Simulation summary

Q: What does optPBE-vdW give for HfSn3S2Se6 [Pm, No. 6]?
A: The computed E_LUMO − E_HOMO is 0.000 eV.

Task: estimate the r²SCAN+rVV10 result for a neutral Mn vacancy defect in Nb2Mn3Ir intermetallic [P6_3/mmc, No. 194] (periodic cell with 36 atoms) (remark: doubtful: the moment doesn't fit the electron count, so bands are partly filled on this k-mesh).
Answer: computed E_LUMO − E_HOMO 0.000 eV

Q: What does HSE12s give for the cesium vanadium oxide Cs2V5O13 [I4mm, No. 107]?
A: The computed E_LUMO − E_HOMO is 2.994 eV and the highest spin moment of any atom is 0.761 μ_B.

Q: What does DFT (PBEsol) give for a neutral Bi vacancy defect in cadmium aluminum bismuth oxide Cd2AlBiO6 [R3, No. 146] (periodic cell with 40 atoms)?
A: The computed E_LUMO − E_HOMO is 0.000 eV.

Q: What does DD-PBE0 give for Cl substituting for O (site 2 of 3) in NaLi2AsO4 [Pmn21] (1 in 16)?
A: The computed E_LUMO − E_HOMO is 3.803 eV, the cell spin magnetic moment is 1 μ_B and the highest spin moment of any atom is 0.281 μ_B.

Task: estimate the r²SCANh result for Cd substituting for Ga (site 1 of 4) in InGa4NAs4 [R3m] (1 in 16).
Answer: computed E_LUMO − E_HOMO 0.000 eV

Q: What does HISS give for O-site P (site 1 of 3) in barium titanium vanadium oxide BaTiV2O8 [C2/m, No. 12] (on 1 of 32 sublattice sites)?
A: The computed E_LUMO − E_HOMO is 1.166 eV, the cell spin magnetic moment is 1 μ_B and the highest spin moment of any atom is 0.650 μ_B.

Task: estimate the rev-vdW-DF2 result for Ta-site Ti in tantalum niobium phosphide TaNb3P4 [P1, No. 1] (on 1 of 4 sublattice sites).
Answer: computed E_LUMO − E_HOMO 0.000 eV

Task: estimate the HISS result for a neutral S vacancy (site 1 of 5) in W3MoS5Te3 [P3m1] (36-atom cell).
Answer: computed E_LUMO − E_HOMO 0.019 eV

Task: estimate the r²SCAN+rVV10 result for W-site Ga in ReO3-type tungsten trioxide (on 1 of 8 sublattice sites).
Answer: computed E_LUMO − E_HOMO 0.000 eV

Q: What does r2SCAN meta-GGA give for the indium gallium antimonide In4Ga3Sb7 [R3, No. 146]?
A: The computed E_LUMO − E_HOMO is 0.139 eV.

Q: What does HSE03 give for a neutral O vacancy defect (site 1 of 3) in KVS2O8 [C2/m, No. 12] (periodic cell with 36 atoms)?
A: The computed E_LUMO − E_HOMO is 2.503 eV, the cell spin magnetic moment is 6 μ_B and the highest spin moment of any atom is 1.665 μ_B.

Q: What does vdW-DF3-opt2 give for a neutral Sb vacancy (site 1 of 4) in In2AlPSb2 [Cm] (36-atom cell)?
A: The computed E_LUMO − E_HOMO is 0.000 eV.

Task: estimate the DFT-LDA result for Te-site Se in scandium silver telluride ScAgTe2 [P-3m1, No. 164] (x_Se = 12.5%).
Answer: computed E_LUMO − E_HOMO 0.175 eV

Q: What does r²SCAN+D3(BJ)-ATM give for a neutral Ca-on-Ba antisite in BaCa3Pd [I4mm] (25-atom cell)?
A: The computed E_LUMO − E_HOMO is 0.000 eV.

Q: What does GFN1-xTB (tight binding) give for neutral Si on the Ge site (site 3 of 6) in Ge11Si [P-4m2, No. 115] (periodic cell with 24 atoms)?
A: The computed E_LUMO − E_HOMO is 0.000 eV.

Task: estimate the HSE06 hybrid DFT result for a neutral Sb vacancy defect (next to 1 Ga and 3 In) in In4GaAs3Sb2 [Cm, No. 8] (periodic cell with 30 atoms).
Answer: computed E_LUMO − E_HOMO 0.000 eV

Q: What does AM05 give for In5P2Sb3 [Cm, No. 8]?
A: The computed E_LUMO − E_HOMO is 0.000 eV.

Q: What does HSE06 hybrid DFT give for a neutral Cr vacancy defect in rubidium chromium fluoride Rb2CrF5 [P4/mmm, No. 123] (periodic cell with 32 atoms)?
A: The computed E_LUMO − E_HOMO is 0.272 eV, the cell spin magnetic moment is 2 μ_B and the highest spin moment of any atom is 1.765 μ_B.

Task: estimate the DSH result for Ga-site Pb in titanium gallium fluoride TiGa2F8 [C2/m, No. 12] (on 1 of 6 sublattice sites).
Answer: computed E_LUMO − E_HOMO 3.002 eV, cell spin magnetic moment 1 μ_B and highest spin moment of any atom 0.761 μ_B

Task: estimate the HISS result for O-site P (site 1 of 2) in lanthanum lead titanium oxide La2PbTiO6 [R3, No. 146] (on 1 of 24 sublattice sites).
Answer: computed E_LUMO − E_HOMO 1.920 eV, cell spin magnetic moment 1 μ_B and highest spin moment of any atom 0.353 μ_B

Q: What does DFT (PBEsol) give for Ga8P3As2Sb3 [P3m1]?
A: The computed E_LUMO − E_HOMO is 0.000 eV.

Q: What does r²SCAN+D4 give for Bi substituting for S (site 1 of 4) in CdZnSSe [Pm] (12.5% Bi) (remark: doubtful: the moment doesn't fit the electron count, so bands are partly filled on this k-mesh)?
A: The computed E_LUMO − E_HOMO is 0.000 eV.

Task: estimate the optB88-vdW result for Si5GeSn4 [C2, No. 5].
Answer: computed E_LUMO − E_HOMO 0.085 eV